Calculated properties

compound	system	theory	bond length r(B–F) in the defect centre [Å]
4H-CSi	boron-for-carbon substitution complexed with fluorine in an interstitial position, 4H polytype, charge state +2, point group Cs	RPBE at r2SCAN's lattice	1.411